{"formula": "Zr4HfThGe2O16", "sg": "P2, monoclinic", "case": "temperature: 300", "xc": "DFT-r2SCAN", "lattice thermal conductivity along the most conductive direction at 300 K (BTE, r2SCAN) [W m-1 K-1]": 2.87, "direction-averaged phonon thermal conductivity of the isotopically pure crystal at 300 K from the Boltzmann transport equation with r2SCAN [W m-1 K-1]": 2.42, "τ_4ph⁻¹/τ_tot⁻¹ for heat-carrying modes (r2SCAN-BTE, T = 300 K) [%]": 13.3, "mean free path above which phonons carry half of the heat at 300 K (Boltzmann transport, r²SCAN) [nm]": 4.9, "lattice thermal conductivity along the a axis at 300 K from the Boltzmann transport equation with r2SCAN [W m-1 K-1]": 2.87, "lattice contribution to the thermal conductivity along b at 300 K (Boltzmann transport, r2SCAN meta-GGA) [W m-1 K-1]": 2.60}
{"formula": "PbTa2O6", "sg": "Pnma", "xc": "DFT-PBEsol", "net spin moment [Bohr magnetons per atom]": 0.00}